DFT results

- bare W(110) versus amorphous Si3N4 with 4.3 NH2 and 4.3 NH per nm², initial uptake of MoCl5 after the inhibitor hexafluoroacetylacetone (enol) (100 Pa; a layer with a one-molecule gap in each cell wherever it stays), gas-phase precursor at a pressure of 10 Pa: transition-state theory on optB88-vdW//r²SCAN+rVV10 (no better than guessing on published processes) (remark: r2SCAN+rVV10 missed its lab check on sticking probabilities; first steps on ideal surfaces, not a film's selectivity; one patch of a glass that a learned potential made; the slab has a lower form; this approach missed its lab check on selectivity; uptake on Si3N4 is rough; uptake on W(110) may be too high) log10 uptake rate on W(110) minus log10 uptake rate on Si3N4 at 250 °C 2.6, log10 uptake rate on W(110) minus log10 uptake rate on Si3N4 at 400 °C 3.1, log10 uptake rate on W(110) minus log10 uptake rate on Si3N4 at 550 °C 3.4